First-principles data

HgSO₄, Al at the Hg position (Al(Hg)) in a sheet, 1 in 4; MS2; net μ_spin per cell 1 μB; maximum atom-resolved spin moment 0.411 μB